Calculated properties

[SevenNet-l3i5+D3(BJ) (machine-learned potential)] CaYO2Cl (space group C2/m), chlorine-site iodine (I_Cl), 1 out of 6: substitution energy E_sub = 1.04 eV
[r2SCAN+D3(BJ)-ATM+SOC] ZnGePAs (space group Cc), phosphorus-site selenium (Se_P), 1 out of 8 (remark: doubtful: it includes the strain energy of another functional's geometry): substitution energy E_sub = 0.64 eV
[DFT-PBEsol] Ga2Se2Te (space group I41md), gallium-site lead (Pb_Ga), 1 out of 12: substitution energy E_sub = 1.35 eV
[AM05] Tl3PO4 (space group P63), phosphorus-site germanium (Ge_P), 1 out of 4 (remark: doubtful: it includes the strain energy of another functional's geometry): substitution energy E_sub = 4.80 eV
[PET-OMAD-S (machine-learned potential)] CaGa3Al (space group I4mm), Cd substituting for Al, 1 in 9: substitution energy E_sub = 0.06 eV
[DFT-PBEsol] InTe (space group I4/mcm), indium-site strontium (Sr_In) (4-fold site), 1 out of 16 (remark: doubtful): substitution energy E_sub = -2.04 eV
[DFT-r2SCAN] Cu2Cr3TaS8 (space group P2/m), chromium-site titanium (Ti_Cr) (site 2 of 2), 1 out of 6 (remark: not the ground state; doubtful: it includes the strain energy of another functional's geometry): substitution energy E_sub = -1.38 eV
[PET-OMat-S (machine-learned potential)] Zr2N2Se (space group P63/mmc), P substituting for N, 1 in 16: substitution energy E_sub = 3.79 eV
[DFT-r2SCAN] Ba2CuTeO6 (space group I4/mmm), tellurium-site niobium (Nb_Te), 1 out of 4: substitution energy E_sub = -5.17 eV
[DFT-HSE06] Zr3Zn4Se (space group I4/mcm), Mg substituting for Zn, 1 in 16: substitution energy E_sub = 0.76 eV
[SevenNet-0 (machine-learned potential)] Sc2RuZn4 (space group P4/nmm), Cu substituting for Zn, 1 in 16: substitution energy E_sub = 0.17 eV
[DFT-HSE06] HfZrCN (space group P4mm), zirconium-site niobium (Nb_Zr) (next to 2 C and 4 N), 1 out of 12: substitution energy E_sub = 1.40 eV
[DFT-r2SCAN] WC-type NbN, niobium-site germanium (Ge_Nb), 1 out of 18: substitution energy E_sub = 5.10 eV
[DFT-HSE06] Cd4ZnSeTe4 (space group I-4m2), cadmium-site aluminum (Al_Cd) (next to 4 Te), 1 out of 20 (remark: doubtful: it includes the strain energy of another functional's geometry): substitution energy E_sub = 1.13 eV
[DFT-HSE06] Ba2Pt3ZnSi4 (space group C222), La substituting for Ba, 1 in 6: substitution energy E_sub = -1.84 eV
[DFT-HSE06] BeZn7Te8 (space group Amm2), zinc-site cadmium (Cd_Zn) (site 2 of 4), 1 out of 14: substitution energy E_sub = 0.09 eV
[DFT-PBEsol] In2AlPSb2 (space group Cm), Ga substituting for Al (next to 2 P and 2 Sb), 1 in 6: substitution energy E_sub = 0.23 eV
[AM05] Cd3Zn3Se5Te (space group P3m1), selenium-site iodine (I_Se) (site 2 of 5), 1 out of 15 (remark: doubtful: it includes the strain energy of another functional's geometry): substitution energy E_sub = 1.29 eV
[PET-OMat-S (machine-learned potential)] CuBi, In substituting for Bi (11-fold site) in a sheet, 1 in 16: substitution energy E_sub = 0.11 eV
[DFT-PBEsol] HfZr3C4 (space group R-3m), carbon-site phosphorus (P_C) (next to 6 Zr), 1 out of 16: substitution energy E_sub = 0.05 eV
[DFT (LDA)] IrPS3Se (space group P-1), selenium-site bismuth (Bi_Se), 1 out of 6 (remark: doubtful: it includes the strain energy of another functional's geometry): substitution energy E_sub = 1.31 eV
[PET-OMAD-S (machine-learned potential)] Ba2Au4AgSi3 (space group C222), silicon-site arsenic (As_Si) (5-fold site), 1 out of 9: substitution energy E_sub = -0.32 eV
[DFT-PBEsol] Hf2Se3 (space group Cc), selenium-site phosphorus (P_Se) (site 3 of 6), 1 out of 24: substitution energy E_sub = 0.42 eV
[PET-OMat-S (machine-learned potential)] CaNiGa6 (space group P4/mmm), Cd substituting for Ga (5-fold site), 1 in 24: substitution energy E_sub = 0.50 eV